First-principles data

Task: estimate the HSE06 hybrid DFT result for the (010) surface of Cd3HgS4 (Pmn21) (14.3 Å film).
Answer: ionization potential 6.47 eV

Task: estimate the rMS-RPBEl result for Al2SSe2(100) surface (Imm2, orthorhombic) (slab thickness = 11.4 Å).
Answer: ionization potential 6.37 eV

Task: estimate the optB88-vdW result for the (010) surface of Ag2SiTe3 (P21/c) (7.3 Å film).
Answer: ionization potential 5.17 eV

Task: estimate the GGA-PBEsol result for Ge2O8TiZr(100) surface (Cmm2, orthorhombic) (slab thickness = 9.6 Å).
Answer: ionization potential 7.32 eV

Task: estimate the r2SCAN meta-GGA result for CdO(110) surface (I4/mcm, tetragonal) (slab thickness = 10.8 Å).
Answer: ionization potential 4.92 eV

Q: What does TASK give for AgAlO2(110) surface (I-42d, tetragonal) (slab thickness = 5.2 Å)?
A: The ionization potential is 5.51 eV.

Task: estimate the GGA-PBEsol result for a Bi atom occupying a La lattice site (BiLa) in a sheet of FI2La (substitution level 1/9).
Answer: ionization potential 6.42 eV

Q: What does HSE06 hybrid DFT give for Al3As2Ga2Sb3(11-20) surface (R3m, rhombohedral) (slab thickness = 8.4 Å)?
A: The ionization potential is 5.28 eV.

Task: estimate the r²SCAN+rVV10 result for the (110) surface of PbHfO3 (C2/m) (14.9 Å film).
Answer: ionization potential 5.17 eV

Task: estimate the r2SCAN meta-GGA result for CdMgSSe(010) surface (Cm, monoclinic) (slab thickness = 6.3 Å).
Answer: ionization potential 6.25 eV

Q: What does HSE06 hybrid DFT give for PdSrTe(110) surface (I41md, tetragonal) (slab thickness = 4.7 Å)?
A: The ionization potential is 4.20 eV.

Task: estimate the HISS result for AuNaO2(100) surface (Cmcm, orthorhombic) (slab thickness = 3.6 Å).
Answer: ionization potential 6.40 eV